Computed values

crystal  symmetry  system  method  γ_surf [J/m^2]
Ru3Ir  Imm2  (100) surface, 4.0 Å film  PET-OMAD-S (machine-learned potential)  3.47